Simulation summary

Formula & System & Functional & Remark & Result \\
\hline
V-doped Si$_{3}$Ge (P-4m2, 6.25% of Ge sites substituted, 7.5×10²⁰ cm⁻³) & ordered alloy, periodic dopants in charge state q = 0, undoped lattice parameters from r2SCAN, w/o SOC & LAK on r2SCAN geometries & not checked against measurements & height of the conduction valley at 0.33 of the Γ-to-Z distance above the conduction band minimum in the pristine host 0.156 eV \\
Mn-doped Si$_{3}$Ge (P-4m2, 6.25% of Ge sites substituted, 7.5×10²⁰ cm⁻³) & ordered alloy, periodic dopants in charge state q = 0, undoped lattice parameters from r2SCAN, w/o SOC & TASK on r2SCAN geometries & not checked against measurements; its carriers are neither clearly free nor bound & height of the conduction valley at 0.33 of the Γ-to-Z distance above the conduction band minimum in the pristine host 0.254 eV; change on doping of the conduction-band valley energy at 0.33 from Γ to Z relative to E$_{C}$ -0.059 eV \\
Si3Ge (P-4m2) with P on 0.521% of the Si sites (1.9×10²⁰ cm⁻³) & ordered alloy, periodic array of neutral dopants, site beside 4 Si, at the undoped r2SCAN lattice, site symmetry -42m, no spin-orbit coupling & TASK on r2SCAN geometries & not checked against measurements; another form is close in energy, and other methods may prefer it & height of the conduction valley at 0.33 of the Γ-to-Z distance above the conduction band minimum in the pristine host 0.254 eV; change on doping of the conduction-band valley energy at 0.33 from Γ to Z relative to E$_{C}$ -0.001 eV \\